When the reaction O-H* + O-GeCl3* → (O)2GeCl2* + HCl (later ligand exchange; following O-H* + GeCl4 → O-GeCl3* + HCl; the grafted Ge is bonded to one O of the surface) on amorphous SiO₂ with 4.1×10¹⁴ OH/cm² (periodic surface cell, 1.45 nm²) is calculated with r2SCAN+rVV10 (remark: one patch of a glass that a learned potential made), the ZPE correction to the barrier is -0.12 eV and the difference in zero-point energy between the separated products and the reactant state (products minus reactant) is -0.13 eV.